Computed values

- monoclinic ZrO2 in #14, point defect W_Zr, charge -1, spin 3/2, about C1 symmetry, nucleus: O with 2 Zr at 2.04 to 2.13 Å and 1 W at 2.12 Å, 2.12 Å from the atom with the most spin: r2SCAN on HSE06 geometries (remark: in a test radical the isotropic part was over 25% off the all-electron value) isotropic ¹⁷O hyperfine constant A_iso -0.94 MHz, A_dip(¹⁷O) (A∥ = A_iso + 2A_dip) 1.00 MHz
- polar orthorhombic HfO2 in #29, (Ti_Hf–V_O) defect complex, charge -2, spin 1, on the O site with 4 Hf at a mean 2.18 Å, about C1 symmetry, nucleus: O with 3 Hf at 2.02 to 2.15 Å, 3.5 Å from the atom with the most spin: HSE06 (remark: the electron may be partly the host's own) isotropic ¹⁷O hyperfine constant A_iso -2.97 MHz, A_dip(¹⁷O) (A∥ = A_iso + 2A_dip) -0.89 MHz, eQV_zz/h at the ¹⁷O nucleus 1.67 MHz, asymmetry of the EFG tensor 0.58, integrated spin magnetization in the atom's Voronoi volume 0.019 electrons, net s-electron spin within the atom's projector augmented-wave sphere 0.001 electrons
- alpha-Al2O3 in #167, (Hf_Al–Zr_Al) defect complex, charge +1, spin 1/2, about C3 symmetry, nucleus: O with 3 Al at 1.84 to 1.99 Å and 1 Zr at 2.02 Å, 2.02 Å from the atom with the most spin, mean of 3 alike: HSE06 isotropic ¹⁷O hyperfine constant A_iso -2.40 MHz, A_dip(¹⁷O) (A∥ = A_iso + 2A_dip) -2.43 MHz, integrated spin magnetization in the atom's Voronoi volume 0.021 electrons, local p-channel spin population (PAW-sphere projection) 0.006 electrons